SrIrFeB2 (No. 119) by LDA => net magnetic moment μ 0.07 Bohr magnetons per atom